DFT results

Pt4Ag3Sn in I4/mmm, under biaxial strain of -1.2% in the (110) plane / PET-OMAD-S (machine-learned potential) / energy relative to the unstrained cell: 3.083 meV/atom / mean in-plane stress, positive in tension: -2.524 GPa
stibnite Sb2S3 in Pnma, +0.75% shear strain between [001] and [010] / SevenNet-0+D3(BJ) (machine-learned potential) / energy relative to the unstrained cell: 0.107 meV/atom / shear stress: 0.199 GPa
LaBiS in P4/nmm, -2.4% biaxial strain in the (001) plane / PBEsol / energy relative to the unstrained cell: 20.96 meV/atom / mean in-plane stress, positive in tension: -5.319 GPa
dolomite-type Mg0.5Cd0.5CO3 in R-3, -3% [11-20] uniaxial strain / r2SCAN / energy relative to the unstrained cell: 5.242 meV/atom / uniaxial stress, positive in tension: -5.225 GPa